Simulation summary

We ran transition-state theory on r2SCAN-D4//PBE0-D3(BJ) on the gas-phase reaction GeH3(vinyl) → GeH2 + C2H4 (remark: not checked against measurements) and found that its log10 of the first-order rate coefficient at the high-pressure limit, in s⁻¹, at 200 °C is -10.2, its log10 of the first-order rate coefficient at the high-pressure limit, in s⁻¹, at 300 °C is -6.0 and its log10 of the first-order rate coefficient at the high-pressure limit, in s⁻¹, at 400 °C is -3.1. We ran r2SCAN+rVV10 on N-substituted o-HfO2 (Pca2₁, polar) with N on 3.12% of anion sites and compensating vacancies on 1.56% of O sites (film orientation: (111), biaxial strain: 0%, cell: Hf32O61N2) (remark: not checked against measurements) and found that its average clamped static dielectric constant is 20.9, its static dielectric constant perpendicular to the film plane at constant strain is 20.8, its mean optical dielectric constant is 4.80, its εa at fixed strain (static, long axis) is 18.9, its static relative permittivity εr along the b axis at constant strain is 22.0 and its clamped static relative permittivity along the polar axis c is 21.7. We ran PBE0-D3(BJ)//ωB97X-D3(BJ) on an intermediate of the gas-phase ligand exchange MoO2I2 + Al(CH3)2Cl → MoO2ClI + Al(CH3)2I (singlet, with both the old and the new bonds) (remark: not checked against measurements) and found that its ΔH_298 with respect to the isolated reactants is -41.9 kJ mol⁻¹. We ran DFT-HSE06 on amorphous InGaZnO4 (cooled at 270 K/ps) (remark: a learned potential made the glass; this method's gaps are too narrow, to judge by measurements; larger cells give narrower gaps) and found that its calculated Eg including tail states is 2.42 eV. We ran optB88-vdW//rev-vdW-DF2 on Hf(HCl)NCl3 adsorbed on Hf/N-terminated HfN(100) (remark: the same calculation in rev-vdW-DF2 missed its lab check; the program warned about an electronic state) and found that its E_f (vs. Hf(s), HCl(g), NH3(g), H2(g)) is -9.37 eV. When HfO2 in the antipolar Pbca structure, dual-substituted on the cation sublattice with 12.5% Al and 12.5% Nb (fully relaxed, single Hf24Al4Nb4O64 SQS) is calculated with r2SCAN+rVV10 (remark: not checked against measurements), the pseudocubic short-axis length is 4.930 Å, the intermediate pseudocubic lattice constant is 5.005 Å and the longest cell edge in the pseudocubic setting is 5.158 Å. When an isolated neutral Be–Al atom pair (lowest-energy state found, classical scattering from the repulsive branch, Be incident on Al at rest, as a function of laboratory energy) is calculated with scalar-relativistic r2SCAN (remark: not checked against measurements), the nuclear stopping cross-section εn at an incident energy of 133 eV is 77.3 eV Å², the nuclear stopping cross-section εn at an incident energy of 400 eV is 110 eV Å², the nuclear stopping cross-section εn at an incident energy of 1334 eV is 133 eV Å² and the nuclear stopping cross-section εn at an incident energy of 4002 eV is 125 eV Å². When polar o-Hf0.5Zr0.5O2 with 3.12% of the cations replaced by Ca and 1.56% of the O sites left vacant as compensation ((111) film, -3% biaxial strain, Zr16Hf15CaO63 SQS cell, homogeneous polarization switching via Pbcm with O crossing the cation planes) is calculated with r2SCAN+rVV10 (remark: this method missed its lab check; real films switch at far lower fields), the intrinsic coercive field from the maximum slope of the switching path, forward is 15.0 MV/cm and the intrinsic coercive field from the maximum slope of the switching path, backward is 16.7 MV/cm. We ran DFT-HSE06 on In-doped wurtzite AlN with In on 16.7% of cation sites, confined to alternate (0001) planes (unstrained Al40In8N48 supercell) and found that its piezoelectrically stiffened longitudinal sound velocity along the c axis is 9.65 km/s. When cubic PtHg4 [Im-3m] (r2SCAN-optimized geometry) is calculated with LAK + Boltzmann transport with a constant mean free path (remark: the same calculation in r2SCAN missed its lab check), the initial slope dρ_H/dB of the ordinary Hall resistivity at 295 K (negative if electron-like) is 14.9 ×10⁻¹⁰ m³/C. We ran HSE06 on r2SCAN+rVV10 geometries on TiO2:Al,F (α-PbO2 structure, 2 Al_Ti and 2 F_O per cell of 8 f.u.) (lowest-energy configuration found, zero stress) (remark: the same calculation in r2SCAN+rVV10 missed its lab check; these methods wrongly put other TiO2 phases below rutile; the α-PbO2-type cell's phonons weren't tested) and found that its total energy with respect to the rutile phase is 33.6 meV per formula unit. When (dimethylamino)dimethyl(3,3,3-trifluoropropyl)silane adsorbed on OH-terminated amorphous SiO2 (4.1 OH nm⁻²) (supercell area 1.45 nm², p_gas = 10 Pa) is calculated with transition-state theory on r2SCAN+rVV10 (remark: not checked against measurements; one patch of a glass that a learned potential made; the slab has a lower form), the base-10 logarithm of the equilibrium fractional coverage of the intact adsorbate at 250 °C, without reactions is -4.9. When the reaction SiH4* → SiH3* + H* on Rh(111) precovered with 4.0 Cl per nm² (1.01 nm² cell) is calculated with harmonic transition-state theory on optB88-vdW//rev-vdW-DF2 (remark: the same calculation in rev-vdW-DF2 missed its lab check on clean surfaces' barriers; an adsorbed state may be short-lived; no saddle was found on the path; further bonds break past the saddle), the 300 °C reverse rate constant per site at unit coverages, log10(k/s⁻¹) is 1.0. When amorphous indium gallium oxide (In:Ga = 1:1 in atomic ratio) with interstitial hydrogen (EF = E_CBM, μ = ½E(H2)) is calculated with HSE06 (relaxed in HSE06) (remark: a learned potential made the glass; the activation energy is too high, to judge by measurements), the inter-sample standard deviation of the lowest formation energy plus the long-range migration barrier, charge state +1 is 0.09 eV. When one impact of a neutral 25 eV Ar atom on clean (110) surface of molybdenum (incident along the normal, on a line that passes 0.87 Å from Mo at the top and 0.84 Å from Mo 2.1 Å below the top, slab at 0 K) is calculated with r2SCAN molecular dynamics (remark: not checked against measurements; one trajectory, not a mean), the outgoing kinetic energy of the scattered argon projectile is 9.30 eV, the final-to-initial energy ratio of scattered Ar is 37.2 %, the angle of reflection θr of Ar relative to the normal is 29 deg and the scattering angle θ of reflected argon (from the direction of incidence) is 151 deg. When an adlayer of dmbd on Ru/Si-terminated CsCl-type RuSi(110) (1.7 nm² cell, dmbd: 2,3-dimethylbutadiene) is calculated with rev-vdW-DF2, the WF at 2.4 per nm² is 3.72 eV and the mean Bader charge per adsorbate at 2.4 per nm² is -0.40 e.